Calculated properties

free-standing HfO₂ slab (parent phase: polar orthorhombic Pca21, orientation: (101), cation layers: 8), polar axis ∥ c, 1 O_ads (peroxide)/36 Å² on each face by r2SCAN+rVV10 (remark: not checked against measurements; it may have no barrier to the lower form; only metastable) → mean QTAIM charge of the cations in cation plane 1 from the surface at the positive end of the polarization 2.58 e, mean QTAIM charge of the cations in cation plane 2 from the surface at the positive end of the polarization 2.63 e, mean QTAIM charge of the cations in cation plane 3 from the surface at the positive end of the polarization 2.66 e, mean QTAIM charge of the cations in cation plane 4 from the surface at the positive end of the polarization 2.66 e, mean QTAIM charge of the cations in cation plane 5 from the surface at the positive end of the polarization 2.66 e, mean QTAIM charge of the cations in cation plane 6 from the surface at the positive end of the polarization 2.68 e